Calculated properties

Formula, Space group, Functional, Debye temperature derived from elastic moduli [K], experimental value
triclinic Lu2O6ScY, No. 1, DFT (r2SCAN), 447.2, -
rock-salt CsBr, Fm-3m, PET-OMAD-S (machine-learned potential), 111.4, CsBr (Pm-3m): Debye temperature = 136 K (from elastic constants)